Compound & Symmetry & Case & Method & Lattice parameter a [angstrom] & c [angstrom] & Calculated density [g/cm³] & Mean nearest-neighbour (NN) spacing [angstrom] & Shortest Br–neighbor distance in the first coordination shell [angstrom] & Maximum distance from Br to its first-shell neighbors [angstrom] \\
\hline
Li4SrSe2Br2 & P4/mmm & +1.5% uniaxial strain along [110] & DFT-PBE & 4.583 & 11.27 & 3.040 & 2.649 & 2.878 & 3.269 \\